Computed values

GeS in R3m (-4.5% biaxial strain in the (0001) plane, other dimensions held) was studied in RPBE (remark: doubtful: it relaxed to a cell whose proportions differ from the given one's by over 8%; without LO-TO splitting), where its ω_max(Γ) equals 239 cm⁻¹.

Within PBE+D3(BJ), InB5N3Sb3 in C2 is found to have a mass density of 4.276 g/cm³, an average distance from each atom to its closest neighbor of 1.726 angstrom, a cell parameter a of 8.916 angstrom, a b-axis length of 5.117 angstrom, a lattice constant c of 9.916 angstrom and a conventional unit cell angle β of 98.42 °.

Cu1 Ni3 in P-6m2 was studied in BLYP (remark: doubtful: it includes the strain energy of another functional's geometry), where its ΔEf equals 0.10 eV/atom.

Within r2SCAN+D4, In1 N1 in P-6m2 is found to have an electronic density of states near the Fermi level (within about 0.2 eV) of 0.079 states/eV per atom and an energy difference ΔE with respect to the wurtzite phase of 565.2 meV per atom.